wurtzite AlN, Ca_Al-B_Al associate, charge 0, spin 1/2, about Cs symmetry, nucleus: Al with 4 N at 1.88 to 1.90 Å, 4.59 Å from the atom with the most spin, mean of 2 alike
functional: PBEsol on HSE06 geometries
remark: the isotropic part lacks core polarization
isotropic ²⁷Al hyperfine coupling a: 2.84 MHz
axial ²⁷Al hyperfine coupling b (A∥ = a + 2b): 1.42 MHz

alpha-Al2O3, Pt_Al, spin-polarized, total moment 0 μB at charge state +1 and 1 μB at charge state 0
functional: DD-r²SCAN
remark: such barriers missed their lab check, and real ones can be far lower
Marcus capture barrier (electron capture at charge +1): 1.72 eV
classical capture barrier from the configuration-coordinate curves (hole capture at charge 0): 1.96 eV
Marcus capture barrier (hole capture at charge 0): 1.44 eV

amorphous Ga-Zn oxide (Ga:Zn = 1:1), O atom (bonded to 2 Ga and 1 Zn; 3.25 Å from the defect) at interstitial H (charge -1; as a hydroxyl; nearest metals Zn at 2.4 Å, Zn at 2.5 Å, Ga at 2.6 Å, Zn at 2.7 Å and Ga at 2.9 Å)
functional: LAK on r²SCAN geometries
remark: such values missed their lab check; a learned potential made the glass; metals trap two of the electrons
quadrupole coupling C_Q of ¹⁷O: 5.23 MHz

MgZnO2 (Pmc21) with F on 3.12% of the O sites (1.3×10²¹ cm⁻³), ordered alloy, periodic array of neutral dopants, site beside 2 Mg and 2 Zn, at the undoped r2SCAN lattice, site symmetry m, no spin-orbit coupling
functional: DFT-r2SCAN
remark: not checked against measurements; another form is close in energy, and other methods may prefer it
Fermi level above the conduction band edge (undoped host with as many electrons in jellium): 1.101 eV

PF2 adsorbed on Mo/Si-terminated tetragonal MoSi2(110)
functional: rev-vdW-DF2
remark: some starts fell apart, so it may be short-lived
shortest bond from adsorbate P to surface Si: 2.25 Å
shortest bond from adsorbate P to surface Mo: 2.37 Å
longest F-P bond length within the adsorbate: 1.62 Å

anatase TiO2 (I41/amd) with W on 3.12% of the Ti sites (9.1×10²⁰ cm⁻³), periodic array of neutral dopants, at the undoped r2SCAN lattice, no spin-orbit coupling
functional: DFT-r2SCAN
remark: the same calculation in HSE06 missed its lab check; the Fermi level is uncertain
Fermi level above the valence band edge: 3.073 eV

Pd migration along the Σ5 (210)[001] symmetric tilt grain boundary in fcc Cu
functional: RPBE
remark: the same calculation in r2SCAN missed its lab check
activation energy including any defect formation (along [001]): 0.96 eV
activation energy including any defect formation (along [1-20]): 1.02 eV
activation energy in the easiest direction minus the bulk's: -0.86 eV
activation energy in the easiest direction minus the bulk's, plus the segregation energy: -1.11 eV

gaseous VH(NHMe)3⁻, triplet, anion of: hydridotris(methylamido)vanadium
functional: ωB97X-D3(BJ)
Hirshfeld charge on the V atom: 0.22 e
Hirshfeld charge on the lone H on the central V: -0.25 e
Hirshfeld charge on each methylamido ligand: -0.32 e
Hirshfeld spin population on the V atom: 1.86
Hirshfeld spin population on the lone H on the central V: 0.01
Hirshfeld spin population on each methylamido ligand: 0.04

Ru-for-Co substitution at the coincidence-site-lattice interface of CoSi2(111) (Si-terminated) and TaN(0001) (WC-type, N-terminated), 1 solute per 0.86 nm², 7:12 surface unit cell match, twist angle 10.9°, TaN strain -2.2% and -2.2%
functional: DFT-r2SCAN
remark: not checked against measurements; an idealized interface, with no sites tried inside the TaN; a lower structure may exist; the clean interface may be only metastable; the conductor would break within itself first; the fracture surfaces are metastable
free-surface segregation energy from a substitutional site in bulk CoSi2 (negative if bound) (solute on the TaN fracture surface): 1.63 eV

the aqueous cleavage of the Si-P bond of Si(OH)3-PH2 (a cluster model of phosphorus-doped silicon) by HF2⁻, 3 further explicit waters, etchant at 1 mol/L, an alternative to the lowest path found, associative path
functional: r²SCAN-D4/SMD//B3LYP-D4
remark: this method missed its lab check
Gibbs energy barrier at 25 °C (largest rise from the reactants or any minimum reached first): 47.0 kJ/mol

amorphous In-Zn oxide (In:Zn = 1:5), Zn atom (bonded to 4 O; 3.87 Å from the defect) at interstitial H (charge -1; as a hydroxyl; nearest metals Zn at 2.5 Å, Zn at 2.5 Å, Zn at 2.6 Å, Zn at 2.7 Å and In at 2.9 Å)
functional: HSE06 on r²SCAN geometries
remark: such values missed their lab check; a learned potential made the glass; it may ionize in a larger cell; metals trap two of the electrons, and in HSE06 such forms are almost never as stable as charge +1; includes a lasting rearrangement of the glass
quadrupole coupling C_Q of ⁶⁷Zn: -20.5 MHz

Si3H8(ad) → SiH3SiH2SiH2(ad) + H(ad) on Ni/Si-terminated NiSi(111) precovered with CH2CHCH2 at 1.7 × 10¹⁴ cm⁻², lateral cell area: 1.16 nm²
functional: harmonic transition-state theory on RPBE//rev-vdW-DF2
remark: the saddle has no imaginary mode on a rigid slab; any barrier to entering the layer is left out; the saddle is mainly another motion than the bond's breaking
log10 of the reaction probability per collision from the gas (300 °C, if the layer doesn't block it): -9.3

trimethylsilylated α-cristobalite SiO2(101) with 2.4 OSiMe3 and 2.4 OH per nm², etch step (*O)Si(CH3)3 + HF(g) + H2O(g) → (*O)SiF(CH3)2 + CH4(g) + H2O(g) (HF replacing CH3, with H2O as the proton's relay), A = 1.63 nm² per surface cell
functional: RPBE//r²SCAN+rVV10
remark: not checked against measurements
co-adsorption energy of both molecules before reaction (negative if bound): -0.50 eV
reaction energy (from the separated reactants to the separated products): -2.16 eV
reaction energy (from the separated reactants to the adsorbed products, before desorption): -1.75 eV
desorption energy of both gaseous products: -0.41 eV

bare Ni(111), ordered monolayer of the sulfonic acid C8H18O3S (R-SO3H → RSO3* + ½ H2, R = octyl), 3.85 molecules per nm², 1 per cell
functional: optB88-vdW on rev-vdW-DF2 geometries
remark: not checked against measurements; uncertain by about 0.2 μB
change in the ferromagnetic slab's spin moment on coating: 0.2 μB per molecule

the gas-phase abstraction W(CH3)6 + OH → W(CH2)(CH3)5 + H2O
functional: ωB97X-D3(BJ)
activation entropy at 298 K and 1 bar (from separated reactants, doublet path): -130.4 J/(mol K)
zero-point contribution to the activation enthalpy (from separated reactants, doublet path): 0.3 kJ/mol

amorphous In-Ga-Zn oxide (In:Ga:Zn = 3:2:1), O atom (bonded to 2 In, 1 Ga and 1 Zn at 1.87 to 2.21 Å), defect-free, quenched sample 3
functional: LAK on r²SCAN geometries
remark: such values missed their lab check; a learned potential made the glass; the sign means little, as η is near 1
quadrupole coupling C_Q of ¹⁷O: -2.68 MHz

GaN (#186), Ga-site Sn at an a-type TED, Burgers vector 1/3⟨11-20⟩, line along [0001], glide plane (1-100), core structure: 8 ring, one defect per 10.4 Å of line
functional: HSE06 on r²SCAN geometries
remark: the same calculation in r2SCAN missed its lab check in Si; the clean core has a lower form, which was corrected for
binding energy to the dislocation (positive if they attract, Fermi level 0.65 eV above the valence band): 1.16 eV
binding energy to the dislocation (positive if they attract, Fermi level 2.84 eV above the valence band): 2.87 eV

adsorbate-free Pt(111) surface, ordered monolayer of the phosphonic acid C11H25O4P (R-PO(OH)2 → RPO3H* + ½ H2, R = 11-hydroxyundecyl), molecules packed at 5 per nm², 1 to a cell
functional: BEEF-vdW on rev-vdW-DF2 geometries
remark: not checked against measurements; includes a rearrangement of the surface
reaction energy per molecule (from the uncoated surface and the gas, negative if favourable): -0.87 eV

RuAl(110)/FE-Hf0.5Zr0.5O2(001) (Pca2_1)/RuAl(110) junction at zero bias (short circuit), 8 cation planes thick, ordered alloy, CsCl-type RuAl strained to fit the film, abrupt single-domain model, polarization counted from cubic fluorite, with 1/2 O removed and 1/2 F added for each outermost cation at its top interface
functional: PBEsol on r²SCAN+rVV10 geometries
remark: not checked against measurements; such voltages were far off in lab checks, mostly with the wrong sign
built-in voltage (top electron barrier minus bottom, at zero displacement field): 0.17 V

o-HfO2 (#29), Ta_Hf-La_Hf associate, charge +1, spin 1/2, about C1 symmetry, nucleus: Ta with 7 O at 1.93 to 2.24 Å, part of the defect, 5.1 Å from the atom with the most spin
functional: DFT-HSE06
remark: a lower, rearranged state exists; the electron may be partly the host's own
net spin on the atom (in its Voronoi cell): 0.000 electrons

the reactant complex of the gas-phase ligand exchange PtH2(CH3)Cp + AlH3 → PtH3Cp + AlH2(CH3), singlet
functional: ωB97X-D3(BJ)
Pt-C distance (bond that the reaction breaks): 2.07 Å
Pt-C Mayer bond order (bond that the reaction breaks): 0.90
Al-H distance (bond that the reaction breaks): 1.60 Å
Al-H Mayer bond order (bond that the reaction breaks): 0.93
Pt-H distance (bond that the reaction forms): 3.31 Å
Pt-H Mayer bond order (bond that the reaction forms): 0.00

Nb (Im-3m), Mg migration by the vacancy mechanism, path: the lowest for long-range travel, on Nb's site, paired with a vacancy of Nb
functional: DFT-PBEsol
remark: a rival form or path lies close; this method missed its lab check
lowest principal value of the saddle's elastic dipole less the ground state's orientation average (positive if it expands the crystal): -4.4 eV
middle principal value of the saddle's elastic dipole less the ground state's orientation average (positive if it expands the crystal): 1.6 eV
highest principal value of the saddle's elastic dipole less the ground state's orientation average (positive if it expands the crystal): 1.8 eV

ZrC (#225), mode I cleavage on (210), both surfaces Zr–C terminated, initial interplanar distance 1.05 Å at the cleavage plane
functional: PBEsol on rescaled r²SCAN geometries
remark: not checked against measurements
relaxed work of separation (both faces together, in the 1×1 cell): 5.39 J/m²
rigid work of separation (both faces together, unrelaxed): 6.25 J/m²
peak traction (in rigid separation, estimated at r2SCAN's peak opening): 38.6 GPa

Ta(110) with its terrace covered by 0.8 Cl per nm², etch step *TaOCl + *Cl → TaOCl2(g) (the Ta is an adatom, and takes Cl from the terrace), A = 1.23 nm² per surface cell
functional: r²SCAN+rVV10
remark: not checked against measurements; a higher saddle may lie on the way
activation barrier: 0.84 eV
reverse barrier (from the adsorbed products): 0.24 eV

heavily Be-doped Si3Ge (P-4m2) with 6.25% substitution on the Ge sublattice (7.5×10²⁰ cm⁻³), non-SOC calculation, ordered alloy host at its undoped r2SCAN lattice constants, periodic neutral impurity array
functional: LAK on r²SCAN geometries
remark: not checked against measurements
Fermi level below the valence band edge (undoped host with as many holes in rigid bands): 0.422 eV
density of states at the Fermi level (undoped host with as many holes in rigid bands): 6e+21 per eV per cm³

a single Sb adatom on Pd(111)
functional: RPBE
remark: not checked against measurements; the slab's magnetism may be an artefact
adsorption energy from the free atom (negative if bound): -3.922 eV

amorphous In-Ga-Zn oxide (In:Ga:Zn = 2:1:2), O atom (bonded to 2 In and 2 Ga at 1.89 to 2.48 Å), defect-free, quenched sample 7
functional: r²SCAN with semicore states
remark: such values missed their lab check; a learned potential made the glass
quadrupole coupling C_Q of ¹⁷O: 1.94 MHz

β-Ga2O3 (010) surface without adsorbates, surface O atom (bonded to 3 Ga; 0.1 Å above the adsorbate-free surface's top heavy atom) beside intact adsorbed acetylacetone (enol), surface coverage 0.73 nm⁻²
functional: r²SCAN+rVV10
remark: the surface is metastable, as it has a lower form; at best metastable, as a reacted form is lower; a bond of the surface opens
shortest bond length O-Ga: 1.78 Å
longest bond length O-Ga: 2.04 Å

reaction HI* → H* + I* on Mo(110) precovered with 2.3 acac per nm², 1.75 nm² cell, acac: acetylacetonate
functional: RPBE//rev-vdW-DF2
remark: the layer has a lower arrangement that the search missed; the clean surface was searched harder than the layer; the saddle is mainly another motion than the bond's breaking; the clean surface's cell may differ in width; the clean surface's value is doubtful
energy of the transition state less that on the clean surface, both relative to the gas: 1.16 eV

amorphous In-Ga-Zn-O (In:Ga:Zn = 1:1:4), Ga atom (bonded to 4 O; 3.63 Å from the defect) at interstitial H (charge -1; as H on metal; nearest metals Zn at 1.8 Å, Ga at 1.8 Å, Zn at 2.2 Å, Zn at 2.5 Å and Zn at 2.7 Å)
functional: DFT-r2SCAN
remark: such values missed their lab check; a learned potential made the glass; usually not the lowest form at this charge; the sign means little, as η is near 1
quadrupole coupling C_Q of ⁷¹Ga: -11.4 MHz
field-gradient asymmetry η: 0.96

HCOOH* → HCOO* + H* on Rh(111) at a MeCp precoverage of 1.9 nm⁻², lateral cell area: 1.57 nm²
functional: rev-vdW-DF2
remark: this method missed its lab check on clean surfaces' barriers; any barrier to entering the layer is left out
energy of the transition state relative to the gas-phase reactant: -0.45 eV

Ge(111), with one H on each top Ge atom, etch step (*Ge)Ge(OH)3 + H2O(g) + NH3(g) → *GeH + Ge(OH)4(g) + NH3(g) (H2O breaking the last Ge-Ge back bond, with NH3 as the proton's relay; once the site has reacted with 2 H2O), 1.25 nm² cell
functional: RPBE//r²SCAN+rVV10
remark: r2SCAN+rVV10 missed its lab check on barriers
activation barrier (from the adsorbed state): 1.14 eV
transition-state energy (relative to the separated reactants): 0.70 eV
overall barrier (largest rise from any state to a later one, desorption included): 1.14 eV